Computed values

* AuCo₆P₄ [P6̄m2], 197Au Mössbauer spectrum: r²SCAN Au quadrupole splitting 0.59 mm/s, principal EFG component V_zz at the Au site 5.54 ×10²¹ V/m², η_Q(Au) 0.02
* Ir₂Rh₆V [C2/m], 193Ir Mössbauer spectrum: r²SCAN Ir quadrupole splitting 0.62 mm/s, principal EFG component V_zz at the Ir site 3.90 ×10²¹ V/m², η_Q(Ir) 0.37
* In₅IrRh₄ [P4/mmm], 193Ir Mössbauer spectrum: r²SCAN Ir quadrupole splitting 0.60 mm/s, principal EFG component V_zz at the Ir site 3.92 ×10²¹ V/m², η_Q(Ir) 0.00
* Sn₂IrCoLa [P4/nmm], 193Ir Mössbauer spectrum: r²SCAN Ir quadrupole splitting 0.58 mm/s, principal EFG component V_zz at the Ir site 3.37 ×10²¹ V/m², η_Q(Ir) 0.86
* IrZr₂Si [P2₁/m], 193Ir Mössbauer spectrum: r²SCAN Ir quadrupole splitting 2.19 mm/s, principal EFG component V_zz at the Ir site 13.9 ×10²¹ V/m², η_Q(Ir) 0.32
* IrAuS₂ [P6₃/mmc], 197Au Mössbauer spectrum: r²SCAN Au quadrupole splitting -5.26 mm/s, principal EFG component V_zz at the Au site -49.6 ×10²¹ V/m², η_Q(Au) 0.00
* Ga₃IrY [Pm3̄m], 193Ir Mössbauer spectrum: r²SCAN Ir quadrupole splitting 1.81 mm/s, principal EFG component V_zz at the Ir site 11.7 ×10²¹ V/m², η_Q(Ir) 0.00
* In₂AuTe [R3̄m], 197Au Mössbauer spectrum: r²SCAN+rVV10 Au quadrupole splitting 0.30 mm/s, principal EFG component V_zz at the Au site 2.82 ×10²¹ V/m², η_Q(Au) 0.01
* Rh8Ir2Pt [C2/m], 193Ir Mössbauer spectrum: r²SCAN Ir quadrupole splitting -0.10 mm/s, principal EFG component V_zz at the Ir site -0.67 ×10²¹ V/m², η_Q(Ir) 0.18
* La3Au2Ga3 [Cmcm], 197Au Mössbauer spectrum: r²SCAN Au quadrupole splitting 3.83 mm/s, principal EFG component V_zz at the Au site 36.0 ×10²¹ V/m², η_Q(Au) 0.15
* AuAg₂Sc [I4̄m2], 197Au Mössbauer spectrum: r²SCAN Au quadrupole splitting -1.03 mm/s, principal EFG component V_zz at the Au site -9.74 ×10²¹ V/m², η_Q(Au) 0.00
* BiAu₂ [I4/mmm], 197Au Mössbauer spectrum: r²SCAN Au quadrupole splitting 0.38 mm/s, principal EFG component V_zz at the Au site 3.63 ×10²¹ V/m², η_Q(Au) 0.00